Ba$_3$Y$_2$Zr$_2$Si$_{16}$N$_{28}$ (Pm), interstitial He atom (He$_{i}$) by r2SCAN => He binding energy (one added atom) -0.08 eV, volume occupied by a single inserted He atom 0.3 Å³, net cell magnetic moment change ΔM for one added He atom 0.00 Bohr magnetons